formula	symmetry	functional	remark	result
triclinic C$_{14}$H$_{30}$CuN$_{8}$O$_{2}$S$_{2}$	P$\bar{1}$	r2SCAN+rVV10	-	electron density of states mass 5.3 m_e; effective density of conduction states at 300 K 3.1e+20 per cm³; distance to the next conduction band of its spin 2.72 eV; distance to the conduction bottom of the other spin 2.77 eV; hole mass 5.1 m_e; hole density of states mass 3.8 m_e
monoclinic WDyO$_{4}$Cl	C2/m	hybrid DFT (HSE06)	4f levels left out	calculated least direct gap 4.86 eV; calculated band gap with spin-orbit coupling 4.44 eV; calculated least direct gap with spin-orbit coupling 4.81 eV
Rb2SrZn2S4	C2/m	r2SCAN+rVV10	-	volume 25.9 Å³/atom
Ni2ScTaO6	R3	r2SCAN+U	-	electrons per atom (filled shells, O 2p) 5.0; band centre from the valence band top (filled shells, O 2p) -2.85 eV